We ran r2SCAN+U on MgNi2F6 (P-31m) and found that its density is 4.35 g/cm³ and its energy above competing phases is 28 meV/atom.
When the (210) surface of Th2Al2C3 (Pnnm) is calculated with GGA-PBEsol, the work function is 3.26 eV.